DFT results

Pm-3m VRh3(100) on Cmcm Gd3NbO7(010); r2SCAN+rVV10 with HSE06 band edges (remark: this method failed a lab check: a barrier's change between two metals on one substrate; 4f levels left out); electron barrier height: 1.88 eV; hole barrier height: 2.37 eV
BaAg$_5$(10$\bar{1}$0) contact on PdS$_2$(001); r2SCAN+rVV10 with HSE06 band edges (remark: this method failed a lab check: a barrier's change between two metals on one substrate); electron barrier height: 0.27 eV; hole barrier height: 0.63 eV
corundum-type Al$_2$O$_3$(11$\bar{2}$0) covered by V(110); r2SCAN+rVV10 with HSE06 band edges; electron barrier height: 2.71 eV
W_Ti substitutional defect at the Si(001)/C49-TiSi$_2$(010) interface, sheet concentration of 1.69×10¹⁴ atoms/cm²; HSE06 (remark: an idealized interface; the same calculation in r2SCAN failed its lab check); Schottky barrier height for electrons, φ$_{Bn}$: 0.49 eV; valence-band Schottky barrier: 0.66 eV
Cd(0001) contact on In$_4$Sn$_3$O$_{12}$(001); r2SCAN+rVV10 with HSE06 band edges (remark: this method failed a lab check: a barrier's change between two metals on one substrate); electron barrier height: -0.49 eV; hole barrier height: 3.27 eV
P63/mmc Ru(0001) on R3m BaTiO3(11-20); r2SCAN+rVV10 with HSE06 band edges (remark: this method failed a lab check: a barrier's change between two metals on one substrate); electron barrier height: 0.26 eV; hole barrier height: 3.40 eV
Nb$_3$Au$_2$/c-BN(110); r2SCAN with HSE06 band edges (remark: this method failed its lab check); electron barrier height: 3.13 eV; hole barrier height: 2.66 eV
LaAlO$_3$(10$\bar{1}$4) covered by Au(001); r2SCAN+rVV10 with HSE06 band edges; electron barrier height: 1.91 eV
I41/amd YSi2(001) on Fm-3m LiI(100); r2SCAN+rVV10 with HSE06 band edges (remark: this method failed a lab check: a barrier's change between two metals on one substrate); electron barrier height: 2.89 eV; hole barrier height: 2.07 eV
ML WSe$_2$ with an a-MgSiO$_3$ overlayer; r2SCAN with hybrid band edges (remark: a learned potential made the glass; this method failed its lab check); conduction-edge offset (insulator relative to the semiconductor): 2.316 eV; valence-edge offset (barrier for holes): 3.781 eV
Ti$_3$Ga/AlGaN$_2$(000$\bar{1}$); r2SCAN with HSE06 band edges (remark: this method failed its lab check); electron barrier height: 1.19 eV; hole barrier height: 2.99 eV
Ta$_4$N$_5$(100) contact on CaB$_2$O$_4$(101); r2SCAN+rVV10 with HSE06 band edges (remark: this method failed a lab check: a barrier's change between two metals on one substrate); electron barrier height: 2.82 eV; hole barrier height: 4.40 eV
Cmcm YSi(010) on P21/c Ba2Bi2O5(10-1); r2SCAN+rVV10 with HSE06 band edges (remark: this method failed a lab check: a barrier's change between two metals on one substrate); electron barrier height: -0.12 eV; hole barrier height: 2.85 eV
Ta$_3$Sn/ZnS(110); r2SCAN with HSE06 band edges (remark: this method failed its lab check); electron barrier height: 1.39 eV; hole barrier height: 1.97 eV
P63mc MoN(10-10) on F-43m ZnS(110); r2SCAN+rVV10 with HSE06 band edges (remark: this method failed a lab check: a barrier's change between two metals on one substrate); electron barrier height: 0.82 eV; hole barrier height: 2.58 eV
CaAl$_2$/diamond(100); r2SCAN with HSE06 band edges (remark: this method failed its lab check); electron barrier height: 4.30 eV; hole barrier height: 1.00 eV
TiSe/β-Ga$_2$O$_3$(100); r2SCAN with HSE06 band edges (remark: this method failed its lab check); electron barrier height: 0.13 eV; hole barrier height: 4.06 eV
Zn on InAlAs2(001); r2SCAN with HSE06 band edges (remark: this method failed a lab check: a barrier's change between two contacts on one III–V crystal; this method failed a lab check: a barrier's change between two nitrides or other such compounds on Si or Ge); electron barrier height: 0.55 eV; hole barrier height: 0.81 eV
InAs with an a-Mg$_{0.8}$Sc$_{0.2}$O$_{0.94}$N$_{0.1}$ overlayer; r2SCAN with hybrid band edges (remark: a learned potential made the glass; this method failed its lab check); conduction-edge offset (insulator relative to the semiconductor): 2.784 eV; valence-edge offset (barrier for holes): 1.686 eV
Ca$_2$In/AlGaN$_2$(10$\bar{1}$0); r2SCAN with HSE06 band edges (remark: this method failed its lab check); electron barrier height: 2.37 eV; hole barrier height: 1.81 eV
GdSi/β-Ga$_2$O$_3$(001); r2SCAN with HSE06 band edges (remark: this method failed its lab check; 4f levels left out); electron barrier height: -0.31 eV; hole barrier height: 4.50 eV
PdCoO$_2$(01$\bar{1}$2) contact on SiSe$_2$(010); r2SCAN+rVV10 with HSE06 band edges (remark: this method failed a lab check: a barrier's change between two metals on one substrate); electron barrier height: 0.65 eV; hole barrier height: 2.00 eV
TiC(100) contact on Ar(111); r2SCAN+rVV10 with HSE06 band edges (remark: this method failed a lab check: a barrier's change between two metals on one substrate); electron barrier height: 3.68 eV; hole barrier height: 6.73 eV
AuGa$_2$/AlAs(001); r2SCAN with HSE06 band edges (remark: this method failed a lab check: a barrier's change between two contacts on one III–V crystal; this method failed a lab check: a barrier's change between two nitrides or other such compounds on Si or Ge); electron barrier height: 1.08 eV; hole barrier height: 0.91 eV